crystal & space group & case & method & remark & result & measured \\
\hline
Hf$_2$ZrWN$_4$ & P3m1, No. 156 & - & PBEsol & without LO-TO splitting & ω$_{max}$(Γ) 618 cm⁻¹ & - \\
LiY$_2$C$_3$O$_9$F & P-6m2, No. 187 & - & LDA & doubtful & hole eff. mass (directional harmonic avg.) 1.621 mₑ & - \\
D022 NbAl$_3$ & - & - & LAK & - & calculated energy band gap 0.00 eV & NbAl3 (tI8 (Al3Ti type), I4/mmm): band gap = 0 eV (a metal, no gap) \\
SnZrSiGeO$_7$ & P1, No. 1 & - & HSE06 & - & heat of formation -2.40 eV atom⁻¹ & - \\
TiGeO$_4$ & Pmma, No. 51 & superlattice, 2/2 stacking & GW (G0W0@PBE) & - & calculated energy band gap 4.11 eV & - \\
ordered Cs$_2$Te$_{0.5}$Se$_{0.5}$ & P4/mmm, No. 123 & - & vdW-DF3-opt2 & - & calculated smallest direct gap 1.571 eV & - \\
ScNb2Mn3 & P4/mmm & at 8 GPa & LDA & doubtful: the result may owe much to the strain of another method's geometry & net spin moment 0.11 μB/atom & - \\
ordered Ge$_{0.625}$Si$_{0.375}$ & Pm, No. 6 & - & GFN1-xTB (tight binding) & without LO-TO splitting & ω$_{max}$(Γ) 329 cm⁻¹ & - \\